Simulation summary

formula & symmetry & case & observed & functional & remark & result \\
\hline
GeO2 & Pna21 & -0.5% uniaxial strain along [100] & - & SevenNet-0 (machine-learned potential) & - & energy difference ΔE with respect to the unstrained lattice 0.056 meV per atom; tension-positive uniaxial stress -0.218 GPa \\
Be$_3$HgTe$_4$ & P$\bar{4}$3m & -1.5% (110) biaxial strain & - & DFT (LDA) & doubtful & average high-frequency dielectric constant 9.336; orientationally averaged refractive index in the long-wavelength limit 3.055 \\
Pb2Se3 & R-3m & - & - & vdW-DF-cx & doubtful: it includes the strain energy of another functional's geometry & formation enthalpy -0.28 eV atom⁻¹ \\
PtAu & Pmmn & - & Au0.5Pt0.5 (alloy): band gap 0 eV (metallic, no gap) & DFT-HSE06 & - & computed VBM–CBM gap 0.00 eV \\
F & P6$_3$/m & 2 GPa & - & CHGNet 0.3.0+D3(BJ) (machine-learned potential) & doubtful: it relaxed to a cell whose proportions differ from the given one's by over 8% & wavenumber of the lowest-lying optical phonon at the Brillouin zone centre (negative if imaginary) 89.01 1/cm \\
SnPbSi$_2$O$_8$ & Cmmm & - & - & DFT-r2SCAN & - & V/N 10.3 Å³/atom \\
SrLiBi & P6$_3$/mmc & - & - & optB88-vdW & - & formation enthalpy -0.96 eV atom⁻¹ \\
Cd8S6TeSe & Pm & on the lattice of Hg8S6TeSe & - & GW (G0W0 from r2SCAN) & - & computed VBM–CBM gap 1.84 eV \\
MgCu2VTe4 & I-42m & on the lattice of MgCu2SnTe4 & - & optB88-vdW & - & net magnetic moment μ 0.12 μB per atom \\
Mg$_3$Zn$_3$S$_2$Se$_2$Te$_2$ & C2 & - & - & optB88-vdW & doubtful & harmonic average of the effective mass of holes over crystal directions 0.375 m0 \\
rhombohedral Sb$_2$Te$_3$ & R$\bar{3}$m & strained +2.4% in shear between [1$\bar{1}$00] and [11$\bar{2}$0] & - & HSE06+D3(BJ) & doubtful: the gap is so narrow that the bands may be crossed or inverted & computed minimum direct band gap 0.031 eV \\
PdNi$_2$AgIn$_2$ & Cmmm & - & - & DFT-PBEsol & - & θ$_D$^el 279.5 K \\
MnPd & P4/mmm & - & MnPd (CuAuI type, P4/mmm): ordered moment 4.4 μB (for Mn, 298 K, neutron diffraction) & OFR2 & - & density of states within about 0.4 eV of the Fermi energy 0.418 states/eV per atom; maximum site-projected spin moment 3.863 μ_B \\
MgCd4Se2Te3 & I-4m2 & - & - & SevenNet-0 (machine-learned potential) & without LO-TO splitting & ω$_{max}$(Γ) 243 1/cm \\
ZrMo$_2$N & P4/nmm & - & - & DFT-HSE06 & doubtful; without LO-TO splitting & ω$_{max}$(Γ) 567 1/cm \\
Sr$_2$IrZnC & P4/mmm & - & - & r2SCAN+SOC & - & density of states within about 0.2 eV of the Fermi energy 0.466 states/eV per atom \\